formula	symmetry	case	method	result
InPd	Pm-3m	-	PBEsol	DOS within ~0.4 eV of E_F 0.340 states/eV per atom
(110) Ga2Co3 surface	P4/mmm	7.9 Å thick film	PBEsol	magnetic moment 0.47 Bohr magnetons per atom
AsTe2	P21	neutral As vacancy (site 1 of 2), 36-atom cell	HSE06+D3(BJ)	computed widest band gap in the vicinity of the Fermi level 0.412 eV; computed E_LUMO − E_HOMO 0.000 eV
AlIn2PAs2	P3m1	-	r2SCAN	a 4.163 Å; lattice parameter c 20.50 Å